{"formula": "BiNi2Te3", "sg": "C2/m", "xc": "r2SCAN+rVV10", "d_interlayer (bulk) [Å]": 5.46, "distance of closest approach between atoms of different layers [Å]": 3.49}
{"formula": "MnPdTe4", "sg": "C2/m", "xc": "r2SCAN+rVV10", "d_interlayer (bulk) [Å]": 5.47, "distance of closest approach between atoms of different layers [Å]": 3.46}
{"formula": "CsC₄O₃SF₉", "sg": "P2₁", "xc": "r2SCAN+rVV10", "d_interlayer (bulk) [Å]": 16.42, "distance of closest approach between atoms of different layers [Å]": 2.87}
{"formula": "Ba₄PdCu", "sg": "P2/m", "xc": "r2SCAN+rVV10", "d_interlayer (bulk) [Å]": 7.27, "distance of closest approach between atoms of different layers [Å]": 4.60}
{"formula": "Sr₈IrAu₂", "sg": "C2/m", "xc": "r2SCAN+rVV10", "d_interlayer (bulk) [Å]": 7.43, "distance of closest approach between atoms of different layers [Å]": 4.35}
{"formula": "Ba6IrIn", "sg": "C2/m", "xc": "r2SCAN+rVV10", "d_interlayer (bulk) [Å]": 6.48, "distance of closest approach between atoms of different layers [Å]": 4.26}
{"formula": "Cs(NH₃)₂Se", "sg": "Cmcm", "xc": "r2SCAN+rVV10", "d_interlayer (bulk) [Å]": 5.07, "distance of closest approach between atoms of different layers [Å]": 2.47}
{"formula": "C₄H₈ClCuOS", "sg": "P2₁/c", "xc": "r2SCAN+rVV10", "d_interlayer (bulk) [Å]": 8.92, "distance of closest approach between atoms of different layers [Å]": 2.26}
{"formula": "Ba₂O", "sg": "P4/nmm", "xc": "r2SCAN+rVV10", "d_interlayer (bulk) [Å]": 9.49, "distance of closest approach between atoms of different layers [Å]": 4.63}
{"formula": "KHg₂F₆", "sg": "C2/m", "xc": "r2SCAN+rVV10", "d_interlayer (bulk) [Å]": 5.38, "distance of closest approach between atoms of different layers [Å]": 2.47}
{"formula": "C₁₄H₁₂F₂MgO₆", "sg": "P2₁/c", "xc": "r2SCAN+rVV10", "d_interlayer (bulk) [Å]": 14.51, "distance of closest approach between atoms of different layers [Å]": 2.40}
{"formula": "V₂O₅", "sg": "P2₁/c", "xc": "r2SCAN+rVV10", "d_interlayer (bulk) [Å]": 3.67, "distance of closest approach between atoms of different layers [Å]": 2.89}
{"formula": "ordered TiSe₁.₅S₀.₅", "sg": "P3̄m1", "xc": "r2SCAN+rVV10", "d_interlayer (bulk) [Å]": 6.04, "distance of closest approach between atoms of different layers [Å]": 3.57}
{"formula": "Ni₂RhTe₃", "sg": "P2₁/m", "xc": "r2SCAN+rVV10", "d_interlayer (bulk) [Å]": 6.58, "distance of closest approach between atoms of different layers [Å]": 3.76}
{"formula": "Ba₂Al", "sg": "I4/mmm", "xc": "r2SCAN+rVV10", "d_interlayer (bulk) [Å]": 7.56, "distance of closest approach between atoms of different layers [Å]": 4.80}
{"formula": "InCmBr₆", "sg": "C2", "xc": "r2SCAN+rVV10", "d_interlayer (bulk) [Å]": 6.33, "distance of closest approach between atoms of different layers [Å]": 3.84}
{"formula": "CoNbTe2", "sg": "Cmce", "xc": "r2SCAN+rVV10", "d_interlayer (bulk) [Å]": 7.34, "distance of closest approach between atoms of different layers [Å]": 3.90}
{"formula": "BaSrPtGe", "sg": "R3m", "xc": "r2SCAN+rVV10", "d_interlayer (bulk) [Å]": 8.41, "distance of closest approach between atoms of different layers [Å]": 5.03}
{"formula": "GeS₂", "sg": "P2₁/c", "xc": "r2SCAN+rVV10", "d_interlayer (bulk) [Å]": 5.72, "distance of closest approach between atoms of different layers [Å]": 3.46}
{"formula": "ordered AuTe₀.₅S₀.₅", "sg": "Cm", "xc": "r2SCAN+rVV10", "d_interlayer (bulk) [Å]": 4.01, "distance of closest approach between atoms of different layers [Å]": 3.39}
{"formula": "IrTeSe4", "sg": "C2/m", "xc": "r2SCAN+rVV10", "d_interlayer (bulk) [Å]": 5.39, "distance of closest approach between atoms of different layers [Å]": 3.17}
{"formula": "LiAl(NH₂)₄", "sg": "P2₁/c", "xc": "r2SCAN+rVV10", "d_interlayer (bulk) [Å]": 5.62, "distance of closest approach between atoms of different layers [Å]": 2.30}
{"formula": "Sr₆Au₂Zn", "sg": "Fmmm", "xc": "r2SCAN+rVV10", "d_interlayer (bulk) [Å]": 7.10, "distance of closest approach between atoms of different layers [Å]": 4.36}
{"formula": "C₁₄H₁₈MgO₆", "sg": "P2₁/c", "xc": "r2SCAN+rVV10", "d_interlayer (bulk) [Å]": 7.47, "distance of closest approach between atoms of different layers [Å]": 2.28}
{"formula": "Li2(N2H4)(BH4)2", "sg": "P212121", "xc": "r2SCAN+rVV10", "d_interlayer (bulk) [Å]": 5.71, "distance of closest approach between atoms of different layers [Å]": 2.16}